First-principles data

* 4H-CSi, boron–germanium complex (B$_\text{C}$–Ge$_\text{Si}$), 4H polytype, charge +1, spin 1, on the hexagonal site of Si and the quasi-cubic site of C, about C1 symmetry, nucleus: C with 4 Si at 1.88 to 1.90 Å, 3.04 Å from the atom with the most spin: HSE06 (remark: the ground state is unsure) A(¹³C) principal value (smallest in magnitude) 0.98 MHz, ¹³C hyperfine tensor eigenvalue with the second-largest absolute value 2.80 MHz, largest-magnitude principal value of the ¹³C hyperfine tensor 14.0 MHz, core-polarization contribution to the ¹³C isotropic hyperfine coupling constant -5.30 MHz
* diamond (C), nitrogen–nitrogen complex (N$_\text{C}$–N$_\text{C}$), charge +1, spin 1/2, about D3d symmetry, nucleus: C with 4 C at 1.53 to 1.54 Å, 2.92 Å from the atom with the most spin, mean of 6 alike: HSE06 A(¹³C) principal value (smallest in magnitude) 0.04 MHz, ¹³C hyperfine tensor eigenvalue with the second-largest absolute value -0.16 MHz, largest-magnitude principal value of the ¹³C hyperfine tensor 1.43 MHz, core-polarization contribution to the ¹³C isotropic hyperfine coupling constant 0.08 MHz